Simulation summary

| crystal | symmetry | system | functional | result |
|---|---|---|---|---|
| SnCoPd₂ | F4̄3m, #216 | - | PBEsol | formation energy -0.17 eV/atom |
| In₃Pd₄ | R3̄, #148 | uniaxially strained by +2.25% along [11̄00] | r2SCAN | lattice constant c 5.609 Å; density 10.65 g/cm³; mean distance to the nearest neighbour 2.741 Å; shortest distance from Pd to its first shell of neighbours 2.717 Å; longest distance from Pd to its first shell of neighbours 3.808 Å; mean transverse strain -0.943 % |